## MgPtO2 (space group R-3m), neutral Pt vacancy, 28-atom cell, from the pure elements
GGA-PBE results
defect formation enthalpy ΔHf: 3.90 eV

## Ca2NH (space group P-3m1)
HSE results
calculated direct gap Eg,dir: 2.705 eV

## Ti7C3N4 (space group R3m)
GGA-PBEsol results
density of electronic states g(E) within roughly 0.4 eV on either side of the Fermi level: 0.313 states/eV per atom

## MoSe3TeW (space group P3m1, no. 156), Te_W^0 center, calculated in a cell of 24 atoms
PBE+D3(BJ) results
remark: doubtful
total spin moment ms of the cell: 0.345 μB
highest spin magnetic moment among all atomic sites: 0.115 μB

## Cr2N2NbW (110) surface (space group P4mm, no. 99), t_film = 8.5 Å
GGA-PBE results
remark: doubtful
electron work function: 3.92 eV

## ReRu (11-20) surface (space group R-3m, no. 166), t_film = 9.5 Å
GGA-PBEsol results
average nearest-neighbor distance ⟨dNN⟩: 2.562 angstrom
slab thickness between the outermost nuclei: 7.846 angstrom
smallest interatomic separation: 2.467 angstrom

## disilicon carbide (space group Pm, no. 6)
GGA-PBEsol results
atomic volume: 13.1 Å³ per atom

## fluorite cadmium(II) fluoride (111) surface (space group Fm-3m, no. 225), t_film = 12.5 Å
GGA-PBEsol results
ionization potential (IP): 8.25 eV
experimental value: CdF2 (Fm-3m): ionisation energy = 11.7 eV (photoemission threshold, Ar-sputtered and annealed surface, UPS)

## Ge2STe (010) surface (space group Cm, no. 8), t_film = 8.1 Å
GGA-PBE results
EA: 3.99 eV

## AlGaN2 (space group P4/mmm, no. 123)
GGA-PBEsol results
static dielectric constant ε0: 30.5

## CoP2 (space group P21/c), (001) surface, 10.2 Å film
GGA-PBEsol results
remark: doubtful: it includes the strain energy of another functional's geometry
specific surface energy: 1.69 J m-2

## GeSi2N4 (space group P21/m), (010) surface, 5.9 Å film
PBE+D3 results
EA: 4.58 eV